DFT results

Compound  Symmetry  Theory  Average volume per atom [Å³/atom]
TiTaN3  Ibca  r2SCAN  11